Simulation summary

Calculations on La2Cu3Zn4Al (P-4m2, no. 115) with r2SCAN yield a quadrupole coupling size (Al) of 6.12 MHz and a highest NQR line (Al) of 1.84 MHz. Calculations on Zr4InGe (P4/mcc, no. 124) with r2SCAN yield a quadrupole coupling size (In) of 166 MHz, a highest NQR line (In) of 27.7 MHz, a field gradient Vzz (Ge) of 13.5 ×10²¹ V/m², a field gradient's asymmetry (Ge) of 0.00, a quadrupole coupling size (Ge) of 63.9 MHz and a highest NQR line (Ge) of 10.6 MHz. With r2SCAN, we obtain for Pd3Au3In (R-3m, no. 166) a quadrupole coupling size (In) of 337 MHz and a highest NQR line (In) of 56.2 MHz. Calculations on ScZrCoGe2 (C2/m, no. 12) with r2SCAN yield a quadrupole coupling size (Zr) of 21.0 MHz, a highest NQR line (Zr) of 5.78 MHz, a field gradient Vzz (Co) of -4.88 ×10²¹ V/m², a field gradient's asymmetry (Co) of 0.92, a quadrupole coupling size (Co) of 49.6 MHz and a highest NQR line (Co) of 9.67 MHz. Calculations on Sc2CrAuC (P4/mmm, no. 123) with r2SCAN yield a quadrupole coupling size (Cr) of 55.2 MHz, a highest NQR line (Cr) of 27.6 MHz, a field gradient Vzz (C) of -2.16 ×10²¹ V/m² and a field gradient's asymmetry (C) of 0.00. With r2SCAN, we obtain for NaCuPuS3 (Cmcm, no. 63) a quadrupole coupling size (Cu) of 3.27 MHz and a highest NQR line (Cu) of 1.78 MHz. With r2SCAN, we obtain for La(SH)3 (P6_3/m, no. 176) a quadrupole coupling size (H) of 0.158 MHz, a highest NQR line (H) of 0.119 MHz, a field gradient Vzz (S) of 16.9 ×10²¹ V/m², a field gradient's asymmetry (S) of 0.10, a quadrupole coupling size (S) of 28.4 MHz and a highest NQR line (S) of 14.2 MHz. With r2SCAN, we obtain for BaHfGe2O7 (C2, no. 5) a quadrupole coupling size (Hf) of 1412 MHz, a highest NQR line (Hf) of 302 MHz, a field gradient Vzz (Ge) of -7.16 ×10²¹ V/m², a field gradient's asymmetry (Ge) of 0.95, a quadrupole coupling size (Ge) of 33.9 MHz and a highest NQR line (Ge) of 5.22 MHz. With r2SCAN+rVV10, we obtain for BaCaRh2Ge2 (P4mm, no. 99) a quadrupole coupling size (Ca) of 0.706 MHz, a highest NQR line (Ca) of 0.151 MHz, a field gradient Vzz (Rh) of 1.16 ×10²¹ V/m² and a field gradient's asymmetry (Rh) of 0.92. Calculations on RbCaMnCl5 (C2/c, no. 15) with r2SCAN+U+rVV10 yield a quadrupole coupling size (Ca) of 2.85 MHz, a highest NQR line (Ca) of 0.609 MHz, a field gradient Vzz (Mn) of 1.84 ×10²¹ V/m², a field gradient's asymmetry (Mn) of 0.90, a quadrupole coupling size (Mn) of 14.7 MHz and a highest NQR line (Mn) of 3.95 MHz. With r2SCAN, we obtain for Sc2TiRu5Si2 (P4/mbm, no. 127) a quadrupole coupling size (Ti) of 5.32 MHz, a highest NQR line (Ti) of 1.14 MHz, a field gradient Vzz (Si) of 0.27 ×10²¹ V/m² and a field gradient's asymmetry (Si) of 0.46. Calculations on K4RuH6 (R-3c, no. 167) with r2SCAN yield a quadrupole coupling size (H) of 0.053 MHz and a highest NQR line (H) of 0.041 MHz.